Q: What does HSE06 give for ZrSnS4 (P2/m)?
A: The theoretical direct gap E$_g$,dir is 1.312 eV.

Task: estimate the PBEsol result for a neutral germanium antisite on the silicon site (6-fold site) in rhombohedral ordered Ge$_{1.5}$Si$_{1.5}$N$_4$ (R$\bar{3}$m) (28 atoms per supercell, pure elements as reference).
Answer: defect formation energy 2.5 eV

Q: What does r2SCAN give for an oxygen-on-nitrogen substitution in trigonal Hf$_3$CN$_2$ (P$\bar{3}$m1) (1 out of 8)?
A: The density of states N(E) averaged over approximately E$_F$ ± 0.4 eV is 0.255 states/eV per atom.

Task: estimate the r2SCAN+rVV10 result for trigonal WTaS$_3$Se (P3m1).
Answer: density of states N(E) averaged over approximately E$_F$ ± 0.4 eV 0.339 states/eV per atom

Q: What does revTPSS give for Ge substituting for Al in InAlSb2 (P3m1) (under -1% of biaxial strain in the (0001) plane, 1 in 9) (remark: doubtful)?
A: The total magnetic moment per cell is 0.500 μB and the maximum site-projected spin moment is 0.052 μB.

Task: estimate the SCAN result for InGaPAs (R3m) (remark: doubtful: so small a gap may close between the k-points).
Answer: theoretical electronic band gap 0.1 eV

Q: What does PBEsol give for cubic ordered Cs$_{0.5}$K$_{0.5}$MgF$_3$ (Fm$\bar{3}$m)?
A: The static k value is 7.

Q: What does r2SCAN+D3(BJ) give for a neutral chlorine monovacancy in hexagonal ZrCl$_3$ (zirconium(III) chloride) (P6$_3$/mcm) (supercell of 24 atoms)?
A: The average outward displacement of the defect's nearest neighbors is 0.112 Å and the largest host-atom relaxation distance is 0.122 Å.

Task: estimate the revTPSS result for As at the S position in orthorhombic Mg₃SSeTe (Imm2) (1 in 5) (remark: doubtful: it includes the strain energy of another functional's geometry).
Answer: substitution energy 2.9 eV

Task: estimate the r2SCAN+rVV10 result for zinc-blende tantalum(IV) carbide(110) surface (10.2 Å thin film) (remark: doubtful: it includes the strain energy of another functional's geometry).
Answer: γ$_{surf}$ 2.6 J m-2
In the lab, TaC (phase not stated) shows a mean surface energy of 1.29 J/m² (1373 K).

Q: What does GFN1-xTB (tight binding) give for a neutral Si vacancy (site 5 of 5) in CSi9 (I-4m2) (50-atom cell)?
A: The density of states N(E) averaged over approximately E$_F$ ± 0.4 eV is 0.110 states/eV per atom.

Q: What does LDA give for a 2D slab of CdI2-type magnesium diiodide (3-layer-thick film)?
A: The electron affinity χ is 3.1 eV.

Task: estimate the HSE06@PBE result for rock-salt calcium monoselenide(001) surface (Fm$\bar{3}$m) (11.8 Å thin film).
Answer: VBM depth below vacuum 5.4 eV

Q: What does HSE06+D3(BJ) give for orthorhombic ordered Ge$_{0.5}$Si$_{0.5}$O$_2$ (Cmmm)?
A: The theoretical largest eigenvalue gap in the neighborhood of the Fermi level is 4.945 eV and the theoretical E$_{LUMO}$ − E$_{HOMO}$ is 4.945 eV.

Task: estimate the r2SCAN result for a (100) film of WP (about 9 Å thick, with Sb for the outermost P).
Answer: vacuum work function 4.8 eV

Q: What does LDA give for trigonal ordered MoSe$_{0.5}$Te$_{1.5}$ (P3m1) (remark: doubtful)?
A: The theoretical largest eigenvalue gap in the neighborhood of the Fermi level is 0.606 eV and the theoretical E$_{LUMO}$ − E$_{HOMO}$ is 0.606 eV.

Q: What does PBE give for monoclinic PbCd$_2$Zn$_3$Se$_6$ (Cm)?
A: The Cd–neighbour distance averaged over the 4 closest atoms is 2.690 Å.

Q: What does RPBE give for monoclinic PbZnS$_2$(010) surface (Cm) (5.7 Å thin film) (remark: doubtful: it includes the strain energy of another functional's geometry)?
A: The γ$_{surf}$ is 0.4 J m-2.

Task: estimate the PBEsol result for zinc-blende gallium mononitride (F$\bar{4}$3m).
Answer: lattice constant a 4.496 Å, mass per unit volume 6.118 g/cc, nearest-neighbor distance averaged over all atoms 1.947 Å and Ga–neighbour distance averaged over the 4 closest atoms 1.947 Å
As measured, it has a = 4.52 Å (cubic, 300 K) and a density of 6.095 g/cm³ (zincblende).

Q: What does GLLB-SC give for a sheet of HfZrS2Se2 (P2/m) (2 layers)?
A: The conduction-band effective mass is 0.42 m_e.

Task: estimate the HSE06@PBE result for chalcopyrite silver gallium disulfide(110) surface (I$\bar{4}$2d) (8.0 Å thin film).
Answer: VBM depth below vacuum 6.8 eV

Q: What does r2SCAN+rVV10 give for a neutral tin antisite on the zirconium site in monoclinic ZrSnSe$_4$ (C2/m) (36 atoms per supercell, pure elements as reference) (remark: doubtful: it includes the strain energy of another functional's geometry)?
A: The defect formation energy is 3.3 eV.

Task: estimate the PBE result for cubic MoCoSi(110) surface (F$\bar{4}$3m) (3.9 Å thin film).
Answer: vacuum work function 4.6 eV

Q: What does LDA give for the (110) surface of Fe3Al (Fm-3m) (8.1 Å film)?
A: The magnetic moment per atom is 1.6 Bohr magnetons per atom.